Calculated properties

gaseous SeMe(iPr) was studied in PBE0-D3(BJ), where its min. d(Se-C) (central atom–ligand) equals 1.940 Å, its longest center-to-ligand Se-C distance equals 1.964 Å, its IAO atomic charge at the Se centre equals 0.11 e and its QTAIM charge on the central Se equals 0.14 e.